Calculated properties

At the DFT-PBEsol level, GeSi5 (P3m1) (+1.2% uniaxial strain along [11-20]) shows a volume of 20.6 Å³ per atom. At the DFT-HSE06 level, Ni2Cu2Al3 (I4mm) (+2.4% biaxial strain in the (001) plane) shows a volume of 12.4 Å³ per atom. At the PET-OMAD-S (machine-learned potential) level, SrMoO3 (Imma) (-1.6% biaxial strain in the (001) plane) shows a volume of 12.2 Å³ per atom. According to MACE-MPA-0 (machine-learned potential), W3CrO12 (Cm) has a volume of 14.2 Å³ per atom. At the BEEF-vdW level, orthorhombic Ti6MoCu (Pmmm, #47) shows a volume of 16.3 Å³ per atom. At the DFT-HSE06 level, triclinic BaSi7P10 (P1, #1) ((001) biaxial strain, ε = +0.8%) shows a volume of 20.7 Å³ per atom. According to PET-OMat-S (machine-learned potential), tetragonal Fe3B (I-42m, #121) has a volume of 9.6 Å³ per atom. According to DFT-PBEsol, orthorhombic KLa2MnO5 (Immm, #71) (spin-parallel state) has a volume of 15.0 Å³ per atom.